Calculated properties

Crystal & System & Functional & Remark & Result \\
\hline
bare Cu(111) & reaction [C6H5S]* + Ru(EtCp)2 → EtCp* + [C6H5S]Ru(EtCp) (Ru(EtCp)2 = bis(ethylcyclopentadienyl)ruthenium) at a full inhibitor layer of benzenethiol (bound by PhSH → C6H5S* + ½ H2; 5.4 per nm²), less one molecule per cell,, 1.48 nm² cell & r²SCAN+rVV10 & not checked against measurements; the separated products may be too high & reaction energy (from the separated reactants to the separated products) 2.29 eV \\
dissociation of adsorbed HCO into adsorbed CH and O on Mo(111) & - & optB88-vdW//rev-vdW-DF2 & not checked against measurements & reaction energy (each species adsorbed separately) -1.49 eV \\
hydroxylated α-cristobalite SiO$_2$(101) with 4.9 single silanols per nm² & reaction O-Zr(NMe2)3* + NH3 → O-Zr(NH2)(NMe2)2* + HNMe2 (co-reactant's ligand exchange; following O-H* + Zr(NMe2)4 → O-Zr(NMe2)3* + HNMe2; the grafted Zr is bonded to one O and one OH of the surface), 1.63 nm² supercell & ωB97M-V//r²SCAN+rVV10 & not checked against measurements; other bonds change too & reaction energy (from the separated reactants to the separated products) -1.00 eV; reaction energy (from the separated reactants to the adsorbed products, before desorption) -2.00 eV; desorption energy of the gaseous product 1.01 eV \\
dissociation of adsorbed cyclo[CH(O)CHCHCHCHCH] into adsorbed C$_6$H$_6$ and O on the Ru(10-15) surface & - & rev-vdW-DF2 & not checked against measurements & reaction energy (each species adsorbed separately) -1.36 eV \\
dissociation of adsorbed CNH to adsorbed NH and C on the Rh(111) surface with atomic carbon preadsorbed at a coverage of 4.0 nm⁻² & supercell area of 1.01 nm² & r²SCAN+rVV10//rev-vdW-DF2 & not checked against measurements; the layer rearranges into a higher form than its reference, and a lower one may exist; the slab's lower magnetic state isn't used & reaction energy (each species adsorbed separately) 0.22 eV \\
reaction O2* → 2 O* on Ni-terminated δ-Ni2Si(100) (axes b < a < c) & - & rev-vdW-DF2 & not checked against measurements & reaction energy (each species adsorbed separately) -3.60 eV \\
TiN(100) (clean surface) & reaction [C6H13S]* + Ru(tmm)(CO)3 → [C6H13S]Ru(tmm)(CO)2* + CO (Ru(tmm)(CO)3 = tricarbonyl(trimethylenemethane)ruthenium) at a full inhibitor layer of hexanethiol (bound by HexSH → C6H13S* + ½ H2; 5.6 per nm²), less one molecule per cell,, surface cell area 1.78 nm² & rev-vdW-DF2//r²SCAN+rVV10 & not checked against measurements; other bonds change too & reaction energy (from the separated reactants to the adsorbed products) 2.15 eV; reaction energy (from the separated reactants to the separated products) 1.86 eV \\
bare W(110) & reaction MoO2Cl2 → MoO2Cl* + Cl* at a full inhibitor layer of trimethoxy(propyl)silane (bound by Si(nPr)(OMe)3 → SiC5H13O2* + CH2O* + ½ H2; 2.0 per nm²), less one molecule per cell,, 1.48 nm² cell & r²SCAN+rVV10 & not checked against measurements; the reference layer relaxed to a lower form & reaction energy (from the separated reactants to the adsorbed products) -5.37 eV \\
reaction Ti(CH3CH(CH3)O)3(CH3C(CH3)O)* → Ti(CH3CH(CH3)O)3* + CH3C(CH3)O* on Si-terminated C54-TiSi2(111) & - & r²SCAN+rVV10//rev-vdW-DF2 & this method puts whole depositions too far uphill & reaction energy (each species adsorbed separately) -0.20 eV \\
amorphous Si3N4 with 4.3 NH2 and 4.3 NH per nm² & reaction N-H* + Hf(OtBu)4 → N-Hf(OtBu)3* + tBuOH (Hf(OtBu)4 = tetrakis(tert-butoxo)hafnium) at a full inhibitor layer of acetic acid (bound by AcOH + NH2* → C2H3O2* + NH3; 4.3 per nm²), 1.16 nm² cell & optB88-vdW//r²SCAN+rVV10 & not checked against measurements; its edge-sharing tetrahedra may be unusually reactive; one patch of a glass that a learned potential made; the slab has a lower form & reaction energy (from the separated reactants to the separated products) 0.98 eV \\
hydroxylated tetragonal SrTiO3(001), SrO-ended, with 3.3 OH that bridge two Sr and 3.3 lattice OH per nm² & etch step *Sr + *OH + HBr(g) → *Sr-Br + H2O(g) (HBr turning OH into H2O, with its Br going to Sr), 1.21 nm² supercell & r²SCAN+rVV10 & not checked against measurements; the surface is metastable, as it has a lower form & reaction energy (from the separated reactants to the separated products) -1.27 eV; reaction energy (from the separated reactants to the adsorbed products, before desorption) -1.89 eV; desorption energy of the gaseous product 0.62 eV \\
the reaction CH3NHC* → CH3NC* + H* on Ir(111) & - & optB88-vdW//rev-vdW-DF2 & not checked against measurements & reaction energy (each species adsorbed separately) 0.33 eV \\
dissociation of Ni(CH$_3$N(CH$_3$)CHCH(CH$_3$)O)* into Ni* and CH$_3$N(CH$_3$)CHCH(CH$_3$)O* on Si-terminated NiSi$_2$(111) & - & optB88-vdW//rev-vdW-DF2 & this method puts whole depositions too far uphill & reaction energy (each species adsorbed separately) 0.29 eV \\
2×1-reconstructed clean Si(001) & reaction SiHCl(g) → SiHCl* (addition to dangling bonds; the Si atom bridges the two sites) at neighbouring atoms of two dimers in one row (bare Si and bare Si), 2.36 nm² supercell & rev-vdW-DF2//r²SCAN+rVV10 & not checked against measurements; a state with two lone dangling bonds may have a lower, spin-polarized form & reaction energy (from the separated reactants to the product) -2.72 eV \\
SiH$_4$(a) → SiH$_3$(a) + H(a) on the Si-terminated (10-12) face of TaSi$_2$ & - & rev-vdW-DF2 & not checked against measurements & reaction energy (each species adsorbed separately) -0.43 eV \\
CH$_3$(a) → CH$_2$(a) + H(a) on the Si-terminated (111) face of CoSi$_2$ & - & RPBE//rev-vdW-DF2 & not checked against measurements & reaction energy (each species adsorbed separately) 0.43 eV \\
AlN(0001) with three NH$_2$ and one NH$_3$ per four surface Al atoms & reaction NH2* + aniline → NHPh* + NH3, surface cell area 1.00 nm² & ωB97M-V//r²SCAN+rVV10 & not checked against measurements; other bonds change too; the polar slab has an unscreened field & reaction energy (from the separated reactants to the separated products) 0.33 eV; desorption energy of the gaseous product 0.34 eV \\
CH$_3$CHCH$_2$* → CH$_2$CHCH$_2$* + H* on Al/Co-terminated CoAl(110) & - & RPBE//rev-vdW-DF2 & not checked against measurements & reaction energy (each species adsorbed separately) -0.10 eV \\
reaction Mo(N(CH3)2)3N* + H* → Mo(N(CH3)2)2N* + HN(CH3)2* on Mo/N-terminated β-Mo2N(001) & - & RPBE//rev-vdW-DF2 & this method puts whole depositions too far uphill & reaction energy (each species adsorbed separately) -0.15 eV \\
reaction Al(CH3)3* → Al(CH3)2* + CH3* on Al/Ni-terminated NiAl(110) precovered with 8.5 CO per nm² & supercell area of 0.94 nm² & rev-vdW-DF2 & this method puts whole depositions too far uphill; it may split as it lands & reaction energy (each species adsorbed separately) -0.08 eV \\
a-Al$_2$O$_3$ (7.2 OH/nm²) & reaction OH* + BuCCH → C6H9* + H2O (BuCCH = 1-hexyne), surface cell area 1.11 nm² & r²SCAN+rVV10 & not checked against measurements; one patch of a glass that a learned potential made; the slab has a lower form & reaction energy (from the separated reactants to the adsorbed products) 0.11 eV; reaction energy (from the separated reactants to the separated products) 1.27 eV; reaction energy (from the separated reactants to the separated products, with the surface annealed) 1.01 eV; desorption energy of the gaseous product 1.16 eV \\
Si$_3$H$_8$* → SiH$_3$SiH$_2$* + SiH$_3$* on the Si-terminated ZrSi$_2$(021) surface (c < a < b) & - & rev-vdW-DF2 & not checked against measurements; a pose with a barely broken bond is lower & reaction energy (each species adsorbed separately) -1.77 eV \\
dissociation of adsorbed SiCl$_3$ into adsorbed SiCl$_2$ and Cl on Co(0001) & - & RPBE//rev-vdW-DF2 & not checked against measurements & reaction energy (each species adsorbed separately) -0.51 eV \\
reaction ring-C6* → chain-C6* on Al/Rh-terminated RhAl(110) & chain-C6: a chain of bare carbon atoms, ring-C6: a ring of bare carbon atoms & rev-vdW-DF2 & not checked against measurements & reaction energy (each species adsorbed separately) -1.38 eV \\